Simulation summary

Mg3Sc2TaN6 (C2/m) by r2SCAN → ε_1 at 633 nm 4.5, imaginary permittivity ε″ at 633 nm 1.3
NiTiTaO6 (P42nm) by HSE06 → computed direct gap E_g^dir 2.18 eV, computed E_gap with SO coupling 2.10 eV
BiPt2Se3 (P-3m1) by r2SCAN+rVV10 → Bi 6s partial density of states at the Fermi level per eV per Bi atom 0.025, Bi 6p partial density of states at the Fermi level per eV per Bi atom 0.89, Pt 5d partial density of states at the Fermi level per eV per Pt atom 0.26, Se 4p partial density of states at the Fermi level per eV per Se atom 0.25
Mg3Co2In7 (C2/c) by r2SCAN → Bader volume averaged over Mg sites 7.9 Å^3, Bader volume averaged over Co sites 20.4 Å^3, Bader volume averaged over In sites 27.3 Å^3
TlVO2(TeO3) (Pna21) by r2SCAN → shortest V–O distance 1.66 Å, shortest Te–O distance 1.86 Å, shortest Tl–O distance 2.77 Å
CaNdInBr6 (P-31c) by r2SCAN+rVV10 → shortest Ca–Br distance 2.88 Å, shortest Nd–Br distance 2.89 Å, shortest In–Br distance 3.25 Å
Tl2PbTa2O7 (I4/mmm) by r2SCAN → conduction-band effective mass parallel to the ab plane 0.33 m_0
NaGa(SeO4)2 (C2/m) by HSE06 → computed energy band gap 4.77 eV
LaYRuCu (F-43m) by r2SCAN → Fermi-level density of states 0.65 per eV per atom
Tl2InSe3 (C2/c) by r2SCAN+rVV10 → mean atoms-in-molecules (AIM) charge on Tl 0.59 e, mean atoms-in-molecules (AIM) charge on In 1.14 e, mean atoms-in-molecules (AIM) charge on Se -0.77 e
BaAu11Ge (C2/m) by r2SCAN → unscreened plasma energy of the conduction electrons 4.27 eV, lowest of the three principal unscreened plasma energies 3.97 eV, −Re(ε)/Im(ε) at a wavelength of 633 nm 0.73, percentage of solar radiation absorbed by an opaque slab 32 %, T_vis of a 10 nm film 33 %, hyperbolic spectral bandwidth Δ(ħω) 0.00 eV
Rb4KPu3O12 (Im-3m) by r2SCAN → density ρ 6.49 g cm⁻³
C14H20CoN18S2 (P-1) by r2SCAN+rVV10 → formation enthalpy 0.05 eV per atom
CuBSe2 (C2/m) by r2SCAN → C_abs/V of a small sphere in water (400–700 nm) 21 μm²/μm³, C_abs/V of a small sphere in water (700–1350 nm) 10 μm²/μm³
LaSiP3 (P21/c) by GW (G0W0@r2SCAN) → computed direct gap E_g^dir 1.56 eV, quasi-particle pole strength at the valence band top 0.76, quasiparticle residue at the bottom of the conduction band 0.78, computed E_gap with SO coupling 1.42 eV, computed direct gap E_g,dir with spin-orbit coupling included 1.56 eV
BaTi(AsO4)2 (P-3) by r2SCAN+SOC → hole-band spin splitting 0.00 meV, valence-band spin-splitting coefficient α 0.00 eV Å, spin-orbit-induced spin splitting in the conduction band 0.00 meV, coefficient α of the linear-in-k spin splitting in the conduction band 0.00 eV Å